Simulation summary

- deposition of solid W from gaseous WCl$_6$ and HCHO by WCl$_6$ + 3 HCHO → W + 3 CO + 6 HCl, with all other species gaseous: optB88-vdW//rev-vdW-DF2 (remark: this method missed its lab check, putting depositions too far uphill) electronic contribution to the reaction energy 2.79 eV, thermodynamic driving force as ΔG of reaction at 200 °C, each gas at 1 bar -1.08 eV, thermodynamic driving force as ΔG of reaction at 300 °C, each gas at 1 bar -1.78 eV, thermodynamic driving force as ΔG of reaction at 400 °C, each gas at 1 bar -2.48 eV